We ran r²SCAN on tetragonal Sc7As3Se6 (No. 123) and found that its mass per unit volume is 4.66 g/cm³, its decomposition energy ΔEd (compound minus competing phases) is 60 meV per atom and its cohesive energy per atom is 5.01 eV atom⁻¹.
When hexagonal Li2PdSi (No. 194) is calculated with r²SCAN, the mass per unit volume is 3.95 g/cm³, the decomposition energy ΔEd (compound minus competing phases) is 122 meV per atom, the cohesive energy per atom is 3.41 eV atom⁻¹ and the DOS at the Fermi level is 0.51 per eV per atom.
We ran r²SCAN on ZnGe7As2 (I-4m2) and found that its mass per unit volume is 5.28 g/cm³, its decomposition energy ΔEd (compound minus competing phases) is 15 meV per atom and its cohesive energy per atom is 3.51 eV atom⁻¹.
We ran r²SCAN on monoclinic Lu2Be2CoAlO8 (No. 14) and found that its mass per unit volume is 6.84 g/cm³, its decomposition energy ΔEd (compound minus competing phases) is 35 meV per atom and its cohesive energy per atom is 6.42 eV atom⁻¹.
We ran r²SCAN on Ba3Al2Sb4 (Pnnm) and found that its mass per unit volume is 4.76 g/cm³, its decomposition energy ΔEd (compound minus competing phases) is 40 meV per atom and its cohesive energy per atom is 3.52 eV atom⁻¹.
When monoclinic Cs2In2TeS3 (No. 15) is calculated with r²SCAN+rVV10, the mass per unit volume is 4.37 g/cm³, the decomposition energy ΔEd (compound minus competing phases) is 41 meV per atom and the cohesive energy per atom is 3.42 eV atom⁻¹.
When Ga8Te7Se5 (P1) is calculated with r²SCAN+rVV10, the mass per unit volume is 5.35 g/cm³.
When Hf4CN3 (P63mc) is calculated with r²SCAN, the mass per unit volume is 13.46 g/cm³, the decomposition energy ΔEd (compound minus competing phases) is 17 meV per atom, the cohesive energy per atom is 7.65 eV atom⁻¹ and the DOS at the Fermi level is 0.23 per eV per atom.
We ran r²SCAN on monoclinic CoPdH2 (No. 12) and found that its mass per unit volume is 8.38 g/cm³, its decomposition energy ΔEd (compound minus competing phases) is 84 meV per atom, its cohesive energy per atom is 3.34 eV atom⁻¹ and its DOS at the Fermi level is 0.22 per eV per atom.
We ran r²SCAN on tetragonal Mg5Ag2Sb4 (No. 111) and found that its mass per unit volume is 4.66 g/cm³, its decomposition energy ΔEd (compound minus competing phases) is 33 meV per atom and its cohesive energy per atom is 2.58 eV atom⁻¹.
In the lab, LuGaO3 (phase not stated) shows a density of 8.8 g/cm³. We ran r²SCAN on hexagonal LuGaO3 (No. 185) and found that its mass per unit volume is 8.24 g/cm³, its decomposition energy ΔEd (compound minus competing phases) is 12 meV per atom and its cohesive energy per atom is 6.13 eV atom⁻¹.
When hexagonal RbCuSe (No. 194) is calculated with r²SCAN+rVV10, the mass per unit volume is 4.95 g/cm³, the decomposition energy ΔEd (compound minus competing phases) is 14 meV per atom and the cohesive energy per atom is 3.33 eV atom⁻¹.